When Ca6GeO8 (space group Fm-3m, #225) is calculated with r2SCAN meta-GGA, the ρ is 3.53 g/cm3, the ΔE vs. competing phases is 71 meV per atom and the E_coh is 5.56 eV per atom. When OsTe2 (space group Pnnm) is calculated with r2SCAN+rVV10, the ρ is 10.73 g/cm3, the ΔE vs. competing phases is -153 meV per atom and the E_coh is 4.69 eV per atom. When BaC3F (space group P-3m1, #164) is calculated with r2SCAN meta-GGA, the ρ is 4.45 g/cm3, the ΔE vs. competing phases is 42 meV per atom, the E_coh is 6.46 eV per atom and the D(E_F) is 0.16 per eV per atom. We ran r2SCAN meta-GGA on Pd2Fe3 (space group I4/mmm, #139) and found that its ρ is 9.40 g/cm3, its ΔE vs. competing phases is 25 meV per atom, its E_coh is 4.52 eV per atom and its D(E_F) is 0.56 per eV per atom. We ran r2SCAN+U on PdCu3O4 (space group Cmmm, #65) and found that its ρ is 6.67 g/cm3 and its ΔE vs. competing phases is 10 meV per atom. When Pd3P2Se6S2 (space group P-3m1) is calculated with r2SCAN+rVV10, the ρ is 4.69 g/cm3, the ΔE vs. competing phases is 13 meV per atom and the E_coh is 3.59 eV per atom. We ran r2SCAN meta-GGA on Si5P3H3 (space group P63) and found that its ρ is 1.67 g/cm3 and its E_coh is 3.75 eV per atom. When RhCuO2 (space group P3m1, #156) is calculated with r2SCAN+U, the ρ is 7.47 g/cm3 and the ΔE vs. competing phases is 152 meV per atom.